- Bi2Se2ICl (P3m1), 2 + 2 superlattice: HSE06+D3(BJ) calculated bandgap 1.38 eV
- TiCo2Cu (P4/mmm): MACE-MPA-0 (machine-learned potential) isotropic shear modulus μ (Hill approximation) 86.68 GPa, polycrystalline Young's modulus (Hill) 225.8 GPa, elastic constant C$_{11}$ 266.1 GPa, elastic constant C$_{12}$ 108.3 GPa, elastic constant C$_{13}$ 180.5 GPa, elastic constant C$_{33}$ 282.9 GPa
- PbZnSe$_2$, atomically thin sheet: DFT-LDA (remark: doubtful) ionization energy 3.48 eV
- YScC$_3$N$_6$ (P2$_1$/m), 2:2 superlattice: PET-OMAD-S (machine-learned potential) compression modulus 110 GPa
- Ca$_2$Cu$_2$BiSb (P$\bar{4}$m2), 1:1 superlattice: DFT (PBEsol) average volume per atom 22.9 Å³/atom
- HfNb2 (Cmcm): optB86b-vdW D(E) averaged from about 0.4 eV below to about 0.4 eV above E$_F$ 1.344 states/eV per atom
- L12 TiPt$_3$ (Pm$\bar{3}$m): DFT (PBEsol) calculated bandgap 0.00 eV
- Y2CS (R3m): B3PW91 calculated bandgap 1.51 eV
- CVMo (P-3m1), 2 + 2 superlattice: PET-MAD-S 1.6 (machine-learned potential) average volume per atom 11.6 Å³/atom
- ordered Cd$_{0.5}$Hg$_{0.5}$As$_2$ (F222): HSE06 hybrid DFT (remark: doubtful: it includes the strain energy of another functional's geometry) E$_{form}$ -0.08 eV/atom
- SrCaIr2O6 (C2/m), 2 + 2 superlattice: OFR2 total magnetic moment per atom 0.12 μB per atom
- Ba$_2$Sr$_2$AgAuO$_4$F$_2$ (C2/m), 4:4 superlattice: DFT (PBEsol) harmonic mean of the directional hole effective masses 8.255 m₀, isotropic shear modulus μ (Hill approximation) 10.58 GPa, polycrystalline Young's modulus (Hill) 29.52 GPa, Poisson's ratio from the Hill-averaged bulk and shear moduli 0.395, longitudinal wave speed c$_L$ in a polycrystal 3.240 km s⁻¹, S-wave velocity of the polycrystalline material 1.352 km s⁻¹